Calculated properties

- the gas-phase protolysis TaF5 + CH3C(O)OH → Ta(CH3C(O)O)F4 + HF: ωB97X-D3(BJ) reacting Ta-F bond length in reactant 1 1.85 angstrom, Ta-F Mayer BO (reacting bond, reactant 1) 1.07, net charge on the Ta atom in reactant 1 by Hirshfeld partitioning 1.04 e, internuclear distance of the reacting H–O bond in the second reactant 0.97 angstrom, second-reactant Mayer bond order for the H–O bond that undergoes reaction 0.95